Calculated properties

Formula, Symmetry, Case, Theory, Remark, Result
a free-standing (001) film of 10 cation layers cut from α-PbO2-type (Pbcn) TiO2, -, "indexed on a 4.5 × 5.5 × 4.9 Å cell, bare", LDA on r2SCAN+rVV10 geometries, not checked against measurements, surface energy per unit area (mean of both faces) 1.45 J/m²; size of the vacuum-level shift from one face to the other 0.00 eV
carbon substituting for silicon with added hydrogen close to the interface of SiO₂ with the (0001) and (000-1) faces of 4H-SiC, -, "distance from interface 1 0.8 Å, within 4H-SiC, (0001) Si-face in contact with SiO₂", DFT-r2SCAN, one site in one model; one charge is only metastable; the passivant doesn't stay bonded at the defect; includes a wider rearrangement of the stack; its depth differs with its charge; the same calculation in HSE06 missed its lab check, "Et − Ev (+3/+1), 4H-SiC -0.38 eV; Et − Ev (+2/+1), 4H-SiC -1.20 eV"
amorphous InGaO_x (In/Ga = 1/1), -, "O atom (bonded to 3 In and 1 Ga; 3.34 Å from the defect) at interstitial H (charge +1; as a hydroxyl; nearest metals Ga at 2.5 Å, Ga at 2.6 Å, In at 2.7 Å, In at 3.0 Å and In at 3.0 Å)", HSE06 on r2SCAN geometries, such values missed their lab check; a learned potential made the glass, NQCC C_Q for ¹⁷O 2.70 MHz
WSi2, I4/mmm, "randomly placed Si vacancies, 12.2 per 100 lattice sites, or 18% of the Si sites", DFT-PBEsol, "a cell changed shape, which a film might not allow", crystal density 9.91 g/cm3; relative volume difference from the pristine crystal with the same number of sites (uncertain by 0.5 percentage points or more) -3.9 %